methylated a-SiO2 slab modeling SiOCH, bearing 2.8 Si-CH3 groups and 1.4 OH groups per nm², reaction GeH4 → GeH3* + H* (with the H going to the surface's O, opening one of the surface's Si-O bonds), lateral cell area 1.45 nm², under 10 Pa of gas by transition-state theory on ωB97M-V//r2SCAN+rVV10 (remark: r2SCAN+rVV10 missed its lab check on sticking probabilities; a lower path may exist; one patch of a glass that a learned potential made; the slab may have a lower form; with estimated vibrations) → lg(r_net / s⁻¹) per site, competing pathways excluded, T = 150 °C -30.5, lg(r_net / s⁻¹) per site, competing pathways excluded, T = 250 °C -24.4, lg(r_net / s⁻¹) per site, competing pathways excluded, T = 350 °C -20.2, lg(r_net / s⁻¹) per site, competing pathways excluded, T = 450 °C -17.1
process e⁻ + SiF3(OAc) → SiF3⁻ + OAc (DEA, gas phase) by r2SCAN-D4//ωB97X-D3(BJ) (remark: not checked against measurements) → thermochemical threshold at 0 K 2.75 eV
amorphous HfO2 with 6.7 OH per nm², (1,3-cyclohexadiene)(p-cymene)ruthenium adsorbed, 1.19 nm² cell, gas at 10 Pa by transition-state theory on r2SCAN+rVV10 (remark: not checked against measurements; one patch of a glass that a learned potential made) → lg θeq for molecular adsorption at 250 °C, with no reactions considered -1.6
amorphous InGaZnO_x (In/Ga/Zn molar ratio 2/1/1), In atom (bonded to 5 O; to 6 O without the defect; 3.22 Å from the defect) at interstitial H (charge +1; as a hydroxyl; nearest metals Ga at 2.5 Å, In at 2.6 Å, In at 2.6 Å, Zn at 2.8 Å and In at 2.9 Å) by r2SCAN (remark: such values missed their lab check, which had only other elements; a learned potential made the glass) → ¹¹⁵In C_Q 394 MHz, EFG asymmetry parameter η 0.69
gas-phase EI fragmentation CH2CN + e⁻ → [CHCN]⁺ + H + 2e⁻, parent molecule: cyanomethyl radical by r2SCAN-D4//ωB97X-D3(BJ) (remark: not checked against measurements) → thermochemical threshold at 0 K 14.99 eV
hexagonal Li3Sn4Zn2 (P63/mmc, hexagonal), cell and coordinates from the r²SCAN meta-GGA by PBEsol → Fermi velocity averaged over the Fermi surface 6.60 ×10⁵ m/s
amorphous In-Ga-Zn oxide (In:Ga:Zn = 5:1:3), O atom (bonded to 3 In and 1 Zn; 3.49 Å from the defect) at an O vacancy (charge +2; the missing O was bonded to 2 In and 1 Zn; nearest metals Zn at 2.2 Å, In at 2.3 Å, In at 2.7 Å, Zn at 3.2 Å and In at 3.3 Å) by r2SCAN (remark: not checked against measurements; a learned potential made the glass; without the cell's charged background, about 0.2 eV higher per unit of positive charge; with the core hole its sign may differ) → initial-state contribution to the O 1s binding energy shift from the average over O atoms in the defect-free film -0.10 eV, O 1s binding energy shift without final-state effects, relative to the same atom in the absence of the defect -0.03 eV
amorphous InGaZnO_x (In/Ga/Zn molar ratio 5/1/6), O atom (neighbours Zn at 1.96 Å (which has 4 O), In at 2.02 Å (4 O), In at 2.12 Å (5 O)), quenched structure 3, no defects, broadening of 1 eV, energy axis shifted so the ZnO peak matches experiment by r2SCAN with half a core hole (remark: such values missed their lab check; a learned potential made the glass) → O K-edge absorption onset at a cross section of 0.25 Mb 530.82 eV, centroid energy of the O K-edge absorption spectrum between 528 and 548 eV 538.74 eV, energy of the 1st of 5 peaks in the oxygen K-edge X-ray absorption spectrum 533.0 eV, O K-edge XAS peak position (peak 2 of 5) 536.0 eV, hν at O K-edge XAS peak 3 of 5 538.3 eV, O K-edge NEXAFS peak position (4th of 5) 541.4 eV